formula & space group & case & theory & remark & lowest ω$_{opt}$(Γ) (< 0 if imaginary) [cm^-1] \\
\hline
tetragonal Cs$_2$HI & P4/mbm & under biaxial strain of +1% in the (001) plane & PET-OMAD-S+D3(BJ) (machine-learned potential) & - & -39.28 \\
orthorhombic GeSn$_3$TeSe$_3$ & Amm2 & - & PET-MAD-S 1.6 (machine-learned potential) & - & -91.32 \\
hexagonal CNa$_4$SeSr & P$\bar{6}$m2 & - & MACE-MPA-0 (machine-learned potential) & doubtful: it relaxed to a cell whose proportions differ from the given one's by over 8% & -158.8 \\
rutile tin(IV) oxide & P4$_2$/mnm & - & PBEsol & - & 103.0 \\